Computed values

Mn3V4NaO12 (P-1) by PBE+U → largest spin moment on one atom 4.470 μB
CrCoBaF7 (C2/c) by PBE+U → largest spin moment on one atom 2.900 μB
SnMnTi (P321) by DFT-PBE → largest spin moment on one atom 2.770 μB
Ni3FeAg4O8 (C2/m) by PBE+U → largest spin moment on one atom 4.190 μB